{"formula": "trigonal MgCeNi2P2", "sg": "P-3m1", "xc": "HSE", "density of states within about 0.2 eV of the Fermi level [states/eV per atom]": 0.116}
{"formula": "rhombohedral ordered LuTe0.5S0.5", "sg": "R3m", "xc": "PET-OMat-S (machine-learned potential)", "remark": "without LO-TO splitting", "highest zone-center phonon frequency [cm-1]": 294}
{"formula": "rhombohedral MgLa2NbO6", "sg": "R-3", "xc": "GGA-PBEsol", "density of states within about 0.2 eV of the Fermi level [states/eV per atom]": 0.481}
{"formula": "monoclinic CuPtCo2O4", "sg": "P2/c", "xc": "GGA-PBEsol", "remark": "doubtful: two programs disagree under PBEsol", "density of states within about 0.4 eV of the Fermi level [states/eV per atom]": 0.553}
{"formula": "rhombohedral CaLa2CoO6", "sg": "R-3", "xc": "LDA", "remark": "doubtful: it includes the strain energy of another functional's geometry", "formation energy [eV/atom]": -3.0}
{"formula": "trigonal TaV2S4Se2", "sg": "P3m1", "xc": "rev-vdW-DF2", "formation energy [eV/atom]": -0.9}
{"formula": "BiAsO4", "sg": "I41/amd", "case": "on the lattice of BiTaO4", "xc": "HSE", "remark": "doubtful: two programs disagree under PBEsol", "mean distance from the As site to its 4 nearest neighbours [Å]": 1.721}
{"formula": "Pb2ScBiO6", "sg": "R-3", "xc": "HSE12", "calculated smallest direct gap [eV]": 3.207}